DFT results

| Crystal | System | Theory | Remark | Solution energy (taking up wurtzite BeO and giving off monoclinic HfO2) [eV per Be] | Magnitude of the change on doping in the vacuum-level step [eV] |
|---|---|---|---|---|---|
| freestanding HfO2 membrane with (101) faces and 6 cation layers, derived from the tetragonal P42/nmc polymorph | orientation referred to a 3.6 Å × 3.6 Å × 5.2 Å cell, uncovered faces, each 45 Å² cell containing 1 Be in place of central-layer Hf plus 1 O vacancy | LDA on r2SCAN+rVV10 geometries | not checked against measurements; the doped film is only metastable | 3.057 | 0.33 |